Calculated properties

compound, system, method, remark, result
interstitial N at the (10 -6 -4 1)/(8 -6 -2 -9) asymmetric grain boundary (70°) of hcp Ru, "site 118 of 130, sorted from most to least stable with an ML potential, 0.99 solute atoms nm⁻²", PBEsol + Landauer transport, the same calculation in r2SCAN missed its lab check on pure metals' clean boundaries, "solute-induced increase in specific grain boundary resistance 0.072 fΩ m²; areal resistance 0.834 fΩ m²; average electron reflection coefficient, incident from the (10 -6 -4 1) grain 53.9 %; average electron reflection coefficient, incident from the (8 -6 -2 -9) grain 59.5 %; ballistic Landauer conductance per unit area 0.6798 ×10¹⁵ S/m²"
Zn-substituted (112)[1-10] STGB (Mo site) of C11b MoSi2, GB solute coverage = 2.44 atoms nm⁻², r2SCAN + Landauer transport, "this method missed its lab check on pure metals' clean boundaries; may not be converged; sensitive to the cell, as the crystal has few channels", solute-induced increase in specific grain boundary resistance -7.7 fΩ m²; areal resistance 7.13 fΩ m²; electron reflection coefficient R (mean) 48.1 %; ballistic Landauer conductance per unit area 0.06741 ×10¹⁵ S/m²
interstitial oxygen at the asymmetric Σ27 grain boundary (1 -4 1)/(-11 -4 5) in body-centred cubic molybdenum (35.4° misorientation), "site 1 of 87, sorted from most to least stable with an ML potential, 0.79 solute atoms nm⁻²", LAK + Landauer transport, the same calculation in r2SCAN missed its lab check on pure metals' clean boundaries; the solute changed the boundary's structure, "solute-induced increase in specific grain boundary resistance 0.024 fΩ m²; areal resistance 1.02 fΩ m²; average electron reflection coefficient, incident from the (1 -4 1) grain 54.9 %; average electron reflection coefficient, incident from the (-11 -4 5) grain 54.1 %; ballistic Landauer conductance per unit area 0.5343 ×10¹⁵ S/m²"
Mn at the fcc Cu Σ13(320)[001] STGB, "substitutional at Cu site, 1.45 solute atoms/nm²", r2SCAN + Landauer transport, this method missed its lab check on pure metals' clean boundaries; what a magnetic solute adds depends strongly on the functional; may not be converged, solute-induced increase in specific grain boundary resistance 0.038 fΩ m²; areal resistance 0.156 fΩ m²; electron reflection coefficient R (mean) 15.3 %; ballistic Landauer conductance per unit area 0.9866 ×10¹⁵ S/m²
Cl substituting for Co at the Σ5 (310)[001] symmetric tilt grain boundary in fluorite CoSi2, GB solute coverage = 1.12 atoms nm⁻², LAK + Landauer transport, the same calculation in r2SCAN missed its lab check on pure metals' clean boundaries; a lower structure may exist; may not be converged, solute-induced increase in specific grain boundary resistance 0.020 fΩ m²; areal resistance 2.49 fΩ m²; electron reflection coefficient R (mean) 66.2 %; ballistic Landauer conductance per unit area 0.2660 ×10¹⁵ S/m²
substitutional Ti on Al sites at the θ-CuAl2 (101)[010] symmetric tilt boundary, GB solute coverage = 4.34 atoms nm⁻², PBEsol + Landauer transport, the same calculation in r2SCAN missed its lab check on pure metals' clean boundaries; a lower structure of the clean boundary exists; may not be converged, solute-induced increase in specific grain boundary resistance 0.603 fΩ m²; areal resistance 1.24 fΩ m²; electron reflection coefficient R (mean) 55.6 %; ballistic Landauer conductance per unit area 0.4486 ×10¹⁵ S/m²
W at the Σ11 (113) symmetric tilt boundary about [1-10] in fcc Ir, "substitutional at Ir site, 2.72 solute atoms/nm²", PBEsol+SOC + Landauer transport, the same calculation in r2SCAN missed its lab check on pure metals' clean boundaries; may not be converged, solute-induced increase in specific grain boundary resistance 0.131 fΩ m²; areal resistance 0.459 fΩ m²; electron reflection coefficient R (mean) 47.1 %; ballistic Landauer conductance per unit area 1.025 ×10¹⁵ S/m²
"Ru occupying Al sites at an asymmetric grain boundary in CsCl-type RuAl (Σ = 27, misorientation 35.4°, boundary planes (1 -4 1) and (-11 -4 5))", "areal antisite concentration of 3.53 nm⁻², lowest-energy geometry obtained", PBEsol + Landauer transport, "the same calculation in r2SCAN missed its lab check on pure metals' clean boundaries; includes any change in the boundary's own structure; without spin, though a magnetic state lies lower", solute-induced increase in specific grain boundary resistance 0.109 fΩ m²
H at the Σ = 9 (221)[1-10] symmetric tilt grain boundary in fcc Rh, "interstitial dopant, areal concentration 1.15×10¹⁸ m⁻²", LAK + Landauer transport, the same calculation in r2SCAN missed its lab check on pure metals' clean boundaries; may not be converged, solute-induced increase in specific grain boundary resistance 0.002 fΩ m²; areal resistance 0.399 fΩ m²; electron reflection coefficient R (mean) 47.5 %; ballistic Landauer conductance per unit area 1.193 ×10¹⁵ S/m²
oxygen-containing Σ75 asymmetric boundary (3 -4 0)/(2 -11 10) (52.2° misorientation) in NiAl (CsCl type), "lowest-energy configuration from the search, coverage 4.88 nm⁻²", LAK + Landauer transport, the same calculation in r2SCAN missed its lab check on pure metals' clean boundaries; the solute changed the boundary's structure; a lower structure may exist; may not be converged, "solute-induced increase in specific grain boundary resistance 0.597 fΩ m²; areal resistance 1.38 fΩ m²; average electron reflection coefficient, incident from the (3 -4 0) grain 58.4 %; average electron reflection coefficient, incident from the (2 -11 10) grain 58.8 %; ballistic Landauer conductance per unit area 0.4262 ×10¹⁵ S/m²"
interstitial N at the (113) twin boundary of C54-TiSi2, "solute coverage 2.79 nm⁻², axes a < b < c", PBEsol + Landauer transport, the same calculation in r2SCAN missed its lab check on pure metals' clean boundaries; may not be converged, solute-induced increase in specific grain boundary resistance 0.27 fΩ m²; areal resistance 1.93 fΩ m²; electron reflection coefficient R (mean) 53.7 %; ballistic Landauer conductance per unit area 0.2779 ×10¹⁵ S/m²
Sc substituting for Al at the asymmetric 35.4° grain boundary (1 -4 1)/(-11 -4 5) (Σ27) in L12 Al3Sc, "areal antisite concentration of 1.88 nm⁻², lowest-energy geometry obtained", LAK + Landauer transport, the same calculation in r2SCAN missed its lab check on pure metals' clean boundaries; includes any change in the boundary's own structure, solute-induced increase in specific grain boundary resistance 0.089 fΩ m²